Simulation summary

## VIrGa (No. 189)
DFT (LDA) results
remark: doubtful: it includes the strain energy of another functional's geometry
E_form: -0.49 eV atom⁻¹